Simulation summary

1. monoclinic BiSbSTe2 (space group #12): PET-OMAD-S+D3(BJ) (machine-learned potential) volume 28.8 A^3/atom